First-principles data

We ran evGW@r2SCAN on stannite-type CdCu$_2$SiTe$_4$ (+1.5% biaxial strain in (001), no Poisson relaxation) and found that its calculated lowest direct bandgap is 1.030 eV. We ran TPSS on Ga$_2$PtRh$_3$ (P2/m) (+1% isotropic strain within the (001) plane) and found that its D(E) averaged from about 0.2 eV below to about 0.2 eV above E$_F$ is 0.707 states/eV per atom.